Computed values

monoclinic In<sub>3</sub>Ga<sub>2</sub>P<sub>2</sub>Sb<sub>3</sub> [Cm], neutral Ga vacancy (next to 4 Sb), relative to the pure elements, supercell of 30 atoms / DFT (PBEsol) (remark: doubtful) / defect formation energy: 1.47 eV
CoPt4Ni3Si8 [Pm], neutral Co-on-Pt antisite (site 4 of 4), 32-atom cell, from the pure elements / MACE-MPA-0 (machine-learned potential) / defect formation energy: 0.32 eV
rhombohedral BaSnO<sub>3</sub> [R-3], neutral O vacancy, relative to the pure elements, supercell of 40 atoms / DFT (PBEsol) / defect formation energy: 3.89 eV
orthorhombic SrCu<sub>3</sub>O<sub>4</sub> [Cmmm], neutral Sr vacancy, relative to the pure elements, supercell of 32 atoms / DFT (PBEsol) (remark: doubtful) / defect formation energy: 6.26 eV